Simulation summary

Within DFT (LDA), tetragonal Sn$_{2}$HF (space group #115) (at p = 6 GPa) is found to have a DOS near E$_{F}$ (about ±0.2 eV) of 0.315 states/eV per atom and an average Fermi velocity of 7.868 10⁵ m/s.
trigonal Co$_{3}$NiSiPb (space group #156) ([0001] axis strained uniaxially by -0.5%) was studied in DFT-PBEsol, where its DOS near E$_{F}$ (about ±0.2 eV) equals 1.204 states/eV per atom, its spin polarization around the Fermi energy equals -44.49 %, its max. atomic spin moment m$_{s}$ equals 0.870 μ_B, its ΔE vs. the undeformed cell equals 0.144 meV/atom and its uniaxial stress (tension positive) equals -0.340 GPa.
orthorhombic Cs$_{4}$Ge$_{3}$S$_{3}$ (space group #42) (at p = 1.5 GPa) was studied in DFT-PBEsol, where its DOS near E$_{F}$ (about ±0.2 eV) equals 0.271 states/eV per atom.
Within optB86b-vdW, ZrMoN2 (space group P-3m1) (+2% biaxial strain in the (11-20) plane) is found to have a DOS near E$_{F}$ (about ±0.2 eV) of 0.322 states/eV per atom.
orthorhombic W$_{3}$NbTa$_{2}$ (space group #65) (ε$_{biax}$ = +2% in the (001) plane, all other strains zero) was studied in DFT-r2SCAN, where its DOS near E$_{F}$ (about ±0.2 eV) equals 0.758 states/eV per atom, its ΔE vs. the undeformed cell equals 21.37 meV/atom and its average in-plane stress (σ$_{xx}$ + σ$_{yy}$)/2 (tensile > 0) equals 9.834 GPa.
Within DFT-PBEsol, trigonal Sn$_{4}$Au$_{2}$NiPd (space group #164) is found to have a DOS near E$_{F}$ (about ±0.2 eV) of 0.414 states/eV per atom.
Within DFT-PBE, tetragonal ZnAuNaO$_{2}$ (space group #107) (at p = 7.5 GPa) is found to have a DOS near E$_{F}$ (about ±0.2 eV) of 0.136 states/eV per atom.
Within PBE+rVV10L, a 2D slab of TiZrWS$_{6}$ is found to have a DOS near E$_{F}$ (about ±0.2 eV) of 0.565 states/eV per atom.
Within DFT (LDA), monoclinic TiZrSiGe (space group #6) (at p = 12 GPa) is found to have a DOS near E$_{F}$ (about ±0.2 eV) of 0.251 states/eV per atom.
Within PBE+D3(BJ), TaReSe3Te (space group P3m1) (at 6 GPa) is found to have a DOS near E$_{F}$ (about ±0.2 eV) of 0.878 states/eV per atom and a spin polarization around the Fermi energy of 10.21 %.
Within LDA (VWN), trigonal TiSnS$_{2}$Se$_{2}$ (space group #156) is found to have a DOS near E$_{F}$ (about ±0.2 eV) of 0.567 states/eV per atom.
B2 HfRu (space group #221) was studied in DFT-r2SCAN, where its DOS near E$_{F}$ (about ±0.2 eV) equals 0.180 states/eV per atom, its average Fermi velocity equals 7.883 10⁵ m/s, its arithmetic mean of the Voigt and Reuss shear moduli equals 110.4 GPa, its E$_{VRH}$ equals 282.3 GPa, its elastic constant C$_{11}$ equals 417.7 GPa and its elastic constant C$_{12}$ equals 110.4 GPa.